Simulation summary

compound & case & theory & net spin within the atom's Voronoi cell [electrons] \\
\hline
monoclinic HfO$_{2}$ & (Nb$_{\mathrm{Hf}}$ + H$_{\mathrm{i}}$) complex, charge -1, spin 1/2, about C1 symmetry, nucleus: Hf with 7 O at 2.01 to 2.27 Å, 3.9 Å from the atom with the most spin & DD-PBE0 on HSE06 geometries & 0.005 \\